Nb$_3$C$_2$ (C2/m, monoclinic) was studied in PBEsol, where its DOS near E$_F$ (about ±0.2 eV) equals 0.509 states/eV per atom, its Voigt–Reuss–Hill shear modulus equals 131.4 GPa, its E$_{VRH}$ equals 332.9 GPa, its VRH Poisson's ratio equals 0.267, its longitudinal sound speed in the polycrystalline material equals 7.268 km/s and its shear sound speed (polycrystalline) equals 4.100 km/s.
Ca$_2$SiAl (Cmcm, orthorhombic) was studied in PBEsol, where its DOS near E$_F$ (about ±0.2 eV) equals 0.526 states/eV per atom, its Voigt–Reuss–Hill shear modulus equals 34.49 GPa, its E$_{VRH}$ equals 84.69 GPa, its VRH Poisson's ratio equals 0.228, its longitudinal sound speed in the polycrystalline material equals 6.282 km/s and its shear sound speed (polycrystalline) equals 3.730 km/s.
Within WC, Sn$_3$Ge$_2$C (I$\bar{4}$m2, tetragonal) is found to have a DOS near E$_F$ (about ±0.2 eV) of 0.160 states/eV per atom.
Within SCAN, MgLaNi2Sb2 (P-3m1) is found to have a DOS near E$_F$ (about ±0.2 eV) of 0.496 states/eV per atom.
Within r2SCAN, Hf$_2$Zr$_3$Rh (R$\bar{3}$m, rhombohedral) is found to have a DOS near E$_F$ (about ±0.2 eV) of 1.130 states/eV per atom, a ħω_p (directional average) of 3.385 eV, an in-plane Drude plasma frequency of 2.999 eV, an ω$_p$ ∥ c of 4.048 eV, a product of resistivity and electron mean free path, averaged over directions of 14.55 10⁻¹⁶ Ω m² and a basal-plane ρλ of 17.82 10⁻¹⁶ Ω m².
Within PBEsol, MoW$_2$N$_3$ (Cm, monoclinic) is found to have a DOS near E$_F$ (about ±0.2 eV) of 0.507 states/eV per atom, a Voigt–Reuss–Hill shear modulus of 179.6 GPa, an E$_{VRH}$ of 467.5 GPa, a ħω_p (directional average) of 7.104 eV, a product of resistivity and electron mean free path, averaged over directions of 6.250 10⁻¹⁶ Ω m² and a VRH Poisson's ratio of 0.301.
Within HSE06, TiTa$_2$Pt (Ama2, orthorhombic) is found to have a DOS near E$_F$ (about ±0.2 eV) of 0.358 states/eV per atom.
Within HSE12+SOC, TiRhGe (P-62m) is found to have a DOS near E$_F$ (about ±0.2 eV) of 0.469 states/eV per atom.
Within HSE06+D3(BJ), TaMoSSe$_3$ (P3m1, trigonal) is found to have a DOS near E$_F$ (about ±0.2 eV) of 0.340 states/eV per atom.
Within PBEsol, AuCu2SbS4 (I-42m) (+2% uniaxial strain along [001]) is found to have a DOS near E$_F$ (about ±0.2 eV) of 0.279 states/eV per atom, an energy difference ΔE with respect to the unstrained lattice of 1.028 meV/atom and a uniaxial stress (tension positive) of 0.764 GPa.
Within LDA, InSb (P4/nmm, tetragonal) (fixed InBi cell) (remark: doubtful) is found to have a DOS near E$_F$ (about ±0.2 eV) of 0.300 states/eV per atom and an avg. Fermi velocity v$_F$ of 5.500 10⁵ m/s.
SrYZn$_2$Ga$_2$ (P$\bar{3}$m1, trigonal) was studied in PBEsol, where its DOS near E$_F$ (about ±0.2 eV) equals 0.397 states/eV per atom, its Voigt–Reuss–Hill shear modulus equals 42.05 GPa, its E$_{VRH}$ equals 101.3 GPa, its stiffness matrix element C11 equals 146.8 GPa, its stiffness matrix element C12 equals 24.47 GPa and its stiffness matrix element C13 equals 28.94 GPa.
NbZn$_2$Ag (P4/mmm, tetragonal) was studied in r2SCAN, where its DOS near E$_F$ (about ±0.2 eV) equals 0.366 states/eV per atom, its avg. Fermi velocity v$_F$ equals 6.327 10⁵ m/s, its ħω_p (directional average) equals 5.486 eV, its in-plane Drude plasma frequency equals 5.946 eV, its ω$_p$ ∥ c equals 4.424 eV and its product of resistivity and electron mean free path, averaged over directions equals 12.76 10⁻¹⁶ Ω m².
MoVS$_2$Se$_2$ (P3m1, trigonal) (P = 1 GPa) was studied in BEEF-vdW, where its DOS near E$_F$ (about ±0.2 eV) equals 0.225 states/eV per atom, its degree of spin polarisation around E$_F$ equals -58.28 % and its maximum local spin moment equals 0.894 Bohr magnetons.
Within AM05, TiVSi (P4/nmm, tetragonal) is found to have a DOS near E$_F$ (about ±0.2 eV) of 0.514 states/eV per atom.
Within r²SCAN+SOC, BaZnSi$_3$ (I4mm, tetragonal) is found to have a DOS near E$_F$ (about ±0.2 eV) of 0.296 states/eV per atom.
TaHfW$_3$ (I4mm, tetragonal) was studied in rMS-RPBEl, where its DOS near E$_F$ (about ±0.2 eV) equals 0.862 states/eV per atom.
CuSnAsSb (R3m, rhombohedral) was studied in TM, where its DOS near E$_F$ (about ±0.2 eV) equals 0.472 states/eV per atom and its avg. Fermi velocity v$_F$ equals 5.603 10⁵ m/s.
Within r²SCAN+rVV10, Ge3S2SeTe3 (R3) is found to have a DOS near E$_F$ (about ±0.2 eV) of 0.422 states/eV per atom.
Ba2SnNbO6 (Fm-3m) was studied in N12-SX, where its DOS near E$_F$ (about ±0.2 eV) equals 0.157 states/eV per atom.
ScCoNiB$_2$ (I$\bar{4}$m2, tetragonal) (fixed YCoNiB$_2$ cell) was studied in WC, where its DOS near E$_F$ (about ±0.2 eV) equals 0.473 states/eV per atom.
Within rev-vdW-DF2+SOC, Ti$_3$CoRh$_2$ (P4/mmm, tetragonal) is found to have a DOS near E$_F$ (about ±0.2 eV) of 1.211 states/eV per atom, a maximum local spin moment of 0.722 Bohr magnetons and a magnitude of the largest atomic orbital magnetic moment of 0.034 Bohr magnetons.
Within r2SCAN, Pt$_2$Cu$_2$Al (I4/mmm, tetragonal) is found to have a DOS near E$_F$ (about ±0.2 eV) of 0.204 states/eV per atom, a Voigt–Reuss–Hill shear modulus of 66.35 GPa, an E$_{VRH}$ of 178.9 GPa, a stiffness matrix element C11 of 312.6 GPa, a stiffness matrix element C12 of 123.8 GPa and a stiffness matrix element C13 of 180.6 GPa.
Mo$_2$Co$_2$PtNi (P4/mmm, tetragonal) was studied in r2SCAN, where its DOS near E$_F$ (about ±0.2 eV) equals 0.839 states/eV per atom.
Within GFN1-xTB (tight binding), WTiMoS6 (P3m1) (remark: doubtful: it relaxed to a cell whose proportions differ from the given one's by over 8%) is found to have a DOS near E$_F$ (about ±0.2 eV) of 0.462 states/eV per atom, a Voigt–Reuss–Hill shear modulus of 25.51 GPa, an E$_{VRH}$ of 66.60 GPa, a stiffness matrix element C11 of 163.9 GPa, a stiffness matrix element C12 of 46.70 GPa and a stiffness matrix element C13 of 15.33 GPa.
Hf$_3$P$_4$ (R$\bar{3}$m, rhombohedral) was studied in HISS (remark: doubtful), where its DOS near E$_F$ (about ±0.2 eV) equals 0.278 states/eV per atom.
Within BLYP, NbW3 (Immm) (at 8 GPa) is found to have a DOS near E$_F$ (about ±0.2 eV) of 0.417 states/eV per atom and an avg. Fermi velocity v$_F$ of 7.671 10⁵ m/s.
Within PBEsol, Hf$_2$ZrN (Cmmm, orthorhombic) is found to have a DOS near E$_F$ (about ±0.2 eV) of 0.445 states/eV per atom, an avg. Fermi velocity v$_F$ of 3.926 10⁵ m/s, a Voigt–Reuss–Hill shear modulus of 72.38 GPa, an E$_{VRH}$ of 186.2 GPa, a ħω_p (directional average) of 3.673 eV and a product of resistivity and electron mean free path, averaged over directions of 18.27 10⁻¹⁶ Ω m².
Within rMS-RPBEl, alpha-Sr2VO4 (I4/mmm) (+2% biaxial strain in the (001) plane) is found to have a DOS near E$_F$ (about ±0.2 eV) of 0.440 states/eV per atom, a degree of spin polarisation around E$_F$ of 99.74 %, a maximum local spin moment of 1.012 Bohr magnetons, an energy difference ΔE with respect to the unstrained lattice of 6.331 meV/atom and an average in-plane stress (σ$_{xx}$ + σ$_{yy}$)/2 (tensile > 0) of 3.082 GPa.
Within r2SCAN, Ta$_2$W$_3$V$_4$ (P$\bar{3}$m1, trigonal) is found to have a DOS near E$_F$ (about ±0.2 eV) of 1.086 states/eV per atom.
Within HSE06, W$_2$MoPd (P4/mmm, tetragonal) is found to have a DOS near E$_F$ (about ±0.2 eV) of 0.675 states/eV per atom, an avg. Fermi velocity v$_F$ of 4.155 10⁵ m/s, a Voigt–Reuss–Hill shear modulus of 87.10 GPa, an E$_{VRH}$ of 237.2 GPa, a stiffness matrix element C11 of 372.1 GPa and a stiffness matrix element C12 of 256.4 GPa.
Ta$_2$SiC (P6$_3$/mmc, hexagonal) was studied in PBEsol, where its DOS near E$_F$ (about ±0.2 eV) equals 0.322 states/eV per atom, its Voigt–Reuss–Hill shear modulus equals 125.3 GPa, its E$_{VRH}$ equals 319.8 GPa, its stiffness matrix element C11 equals 342.3 GPa, its stiffness matrix element C12 equals 151.3 GPa and its stiffness matrix element C13 equals 200.2 GPa.